First-principles data

Formula	Case	Method	Remark	Result
AlMe2Cl adsorbed on a free sheet of graphene	coverage 0.77 per nm², intact	r2SCAN+rVV10	not checked against measurements	adsorption energy (against half a free [AlMe2Cl]2 molecule) 0.21 eV
AlMe2Cl adsorbed on bare TiN(100)	coverage 0.86 per nm², intact	r2SCAN+rVV10	this method missed its lab check	adsorption energy (against half a free [AlMe2Cl]2 molecule) -1.68 eV
atomic H on the Si-terminated CoSi2(111) surface	2.0 H atoms/nm², most stable site	rev-vdW-DF2	this method missed its lab check on pure metals; the thin clean slab is slightly more stable with its upper planes slid	adsorption energy (H taken from gaseous ½ H2, negative if exothermic) -0.36 eV
bare GaN(11-20) surface	reaction GaCH3(g) → GaCH3* (adsorption of a growth species), 1.14 nm² cell	ωB97M-V//r2SCAN+rVV10	not checked against measurements	adsorption energy (negative if bound) -2.19 eV
single helium atom on a pristine suspended single-layer 1H-WSe2 membrane	-	r2SCAN+rVV10	r2SCAN+rVV10 missed its lab check on the few such cases measured	adsorption energy (in its physisorption well, negative if bound) -0.011 eV; energy relative to the free gas (in its well within the opening) 4.73 eV
AlMe3 adsorbed on zinc-blende ZnS(110), with one H2S for each top Zn, a third of them split into SH and H	coverage 0.82 per nm², intact	rev-vdW-DF2//r2SCAN+rVV10	not checked against measurements	adsorption energy (against half a free Al2Me6 molecule) -0.41 eV
single NO molecule on suspended single-layer h-BN containing a one-ring, six-atom vacancy with 6 singly H-terminated edge atoms	-	RPBE-D3(0) on r2SCAN+rVV10 geometries	r2SCAN+rVV10 missed its lab check on the few such cases measured; the molecule can also react with the sheet	adsorption energy (in its physisorption well, negative if bound) -0.130 eV
BH3 on clean RuAl(110)	coverage 1.00 per nm², intact	r2SCAN+rVV10	this method missed its lab check; partly dissociated, with a bond stretched by over 18%	adsorption energy (against half a free B2H6 molecule) -1.83 eV
AlCl3/m-HfO2(-111) adsorption system, fluorinated surface with 18.3 fluorine atoms/nm²	coverage 0.76 per nm², intact	HSE06-D3//r2SCAN+rVV10	not checked against measurements; the surface is metastable, as it has a lower form; a bond of the surface opens	adsorption energy (against half a free Al2Cl6 molecule) -0.91 eV
AlMe2Cl adsorbed on a free monolayer of MoS2	coverage 0.72 per nm², intact	rev-vdW-DF2//r2SCAN+rVV10	not checked against measurements	adsorption energy (against half a free [AlMe2Cl]2 molecule) 0.10 eV
AlMe3 adsorbed on Si(100)-(2×1), with one NH2 and one H on each dimer, and every NH2 on the same side of the row	coverage 0.85 per nm², intact	ωB97M-V//r2SCAN+rVV10	not checked against measurements	adsorption energy (against half a free Al2Me6 molecule) -0.90 eV
AlCl3 adsorbed on α-cristobalite SiO2(101) with 4.9 Si-CH3 per nm²	coverage 0.61 per nm², intact	rev-vdW-DF2//r2SCAN+rVV10	not checked against measurements	adsorption energy (against half a free Al2Cl6 molecule) 0.00 eV
AlCl3/β-Ga2O3(010) adsorption system, bare surface	coverage 0.73 per nm², intact	HSE06-D3//r2SCAN+rVV10	not checked against measurements; the surface is metastable, as it has a lower form; at best metastable, as a reacted form is lower in r2SCAN+rVV10	adsorption energy (against half a free Al2Cl6 molecule) -3.02 eV
clean GaP(001)-2×4 with mixed dimers	reaction InCl(g) → InCl* (adsorption of a growth species), 2.36 nm² cell	rev-vdW-DF2//r2SCAN+rVV10	not checked against measurements	adsorption energy (negative if bound) -1.22 eV
adatom of carbon on the PtSi(011) surface terminated by silicon atoms	axes b < a < c, 1.3 C atoms/nm², most stable site	RPBE on rescaled rev-vdW-DF2 geometries	the same calculation in rev-vdW-DF2 missed its lab check on pure metals	adsorption energy (C taken from gaseous CH4 minus 2 H2, negative if exothermic) 3.58 eV
boron atom adsorbed on the (111) surface of aluminum	2.0 B atoms/nm², most stable site	rev-vdW-DF2	this method missed its lab check on pure metals; a whole plane shifted sideways, so it may depend on the slab's size	adsorption energy (B taken from gaseous BH3 minus 3/2 H2, negative if exothermic) 0.18 eV
AlMe2Cl adsorbed on bare anatase TiO2(001)	coverage 0.78 per nm², intact	RPBE-D3//r2SCAN+rVV10	not checked against measurements; the real surface's reconstruction is left out; at best metastable, as a reacted form is lower in r2SCAN+rVV10	adsorption energy (against half a free [AlMe2Cl]2 molecule) -1.73 eV
AlCl3 on hydroxylated m-ZrO2(-111) (2.3 terminal OH, 2.3 bridging OH, 2.3 H2O per nm²)	coverage 0.75 per nm², intact	HSE06-D3//r2SCAN+rVV10	not checked against measurements; distant slab atoms move, so it may depend on the cell's size; a bond of the surface opens	adsorption energy (against half a free Al2Cl6 molecule) -3.02 eV
AlMe2Cl adsorbed on amorphous Si3N4 with 4.3 NH2 and 4.3 NH per nm²	coverage 0.86 per nm², intact	RPBE-D3//r2SCAN+rVV10	not checked against measurements; one small patch, and a learned potential made the glass; the surface is metastable, as it has a lower form	adsorption energy (against half a free [AlMe2Cl]2 molecule) -1.23 eV
adatom of chlorine on the NiSi2(111) surface terminated by silicon atoms	2.0 Cl atoms/nm², most stable site	r2SCAN+rVV10 on rescaled rev-vdW-DF2 geometries	the same calculation in rev-vdW-DF2 missed its lab check on pure metals	adsorption energy (Cl taken from gaseous HCl minus ½ H2, negative if exothermic) -1.41 eV
atomic N on the Si-terminated hexagonal MoSi2(10-11) surface	1.4 N atoms/nm², most stable site	RPBE on rescaled rev-vdW-DF2 geometries	the same calculation in rev-vdW-DF2 missed its lab check on pure metals	adsorption energy (N taken from gaseous NH3 minus 3/2 H2, negative if exothermic) 0.72 eV
one HF molecule on free-standing monolayer 1H-WS2 with two S vacancies, one in each face and as close as they can be	-	rev-vdW-DF2 on r2SCAN+rVV10 geometries	r2SCAN+rVV10 missed its lab check on the few such cases measured; the molecule can also react with the sheet	adsorption energy (in its physisorption well, negative if bound) -0.234 eV
AlMe3 adsorbed on AlN(0001), with NH2 on three in four of the top Al atoms and NH3 on the rest	coverage 1.00 per nm², intact	HSE06-D3//r2SCAN+rVV10	not checked against measurements; the slab has an unscreened polarization field	adsorption energy (against half a free Al2Me6 molecule) -0.67 eV
one He atom on free-standing monolayer 1H-MoS2 with two S vacancies, one in each face and as close as they can be	-	rev-vdW-DF2 on r2SCAN+rVV10 geometries	r2SCAN+rVV10 missed its lab check on the few such cases measured	adsorption energy (in its physisorption well, negative if bound) -0.025 eV
AlMe2Cl adsorbed on bare hexagonal La2O3(0001)	coverage 0.83 per nm², intact	rev-vdW-DF2//r2SCAN+rVV10	not checked against measurements	adsorption energy (against half a free [AlMe2Cl]2 molecule) -1.82 eV
AlMe3 adsorbed on fluorinated bixbyite In2O3(111), with 10.1 F per nm²	coverage 0.56 per nm², intact	rev-vdW-DF2//r2SCAN+rVV10	not checked against measurements; partly dissociated, with a bond stretched by over 18%; one of several forms of this termination; at best metastable, as a reacted form is lower in r2SCAN+rVV10	adsorption energy (against half a free Al2Me6 molecule) -1.54 eV
phosphorus atom adsorbed on the (110) surface of tungsten	1.8 P atoms/nm², most stable site	rev-vdW-DF2	this method missed its lab check on pure metals	adsorption energy (P taken from gaseous PH3 minus 3/2 H2, negative if exothermic) -2.65 eV
adsorption structure of AlCl3 on bare, non-hydroxylated α-Al2O3(1-102)	coverage 0.82 per nm², intact	r2SCAN+rVV10	not checked against measurements	adsorption energy (against half a free Al2Cl6 molecule) -2.93 eV
AlMe2Cl adsorbed on bare α-MoO3(010)	coverage 0.77 per nm², intact	HSE06-D3//r2SCAN+rVV10	not checked against measurements; the gap nearly closes, so it's sensitive to the cell and method; at best metastable, as a reacted form is lower in r2SCAN+rVV10	adsorption energy (against half a free [AlMe2Cl]2 molecule) -0.12 eV
atomic Si on the Rh(111) surface	1.8 Si atoms/nm², most stable site	RPBE on rescaled rev-vdW-DF2 geometries	the same calculation in rev-vdW-DF2 missed its lab check on pure metals	adsorption energy (Si taken from solid Si, negative if exothermic) -1.14 eV
AlMe3 adsorbed on Ru(0001), with a full layer of H in fcc hollows	coverage 0.99 per nm², intact	rev-vdW-DF2	not checked against measurements	adsorption energy (against half a free Al2Me6 molecule) -0.06 eV
Al(CH3)3 adsorbed on the bare In0.5Ga0.5As(110) surface	coverage 0.69 per nm², intact	rev-vdW-DF2//r2SCAN+rVV10	the same calculation in r2SCAN+rVV10 missed its lab check; the alloy is an ordered stand-in	adsorption energy (against half a free Al2Me6 molecule) -0.53 eV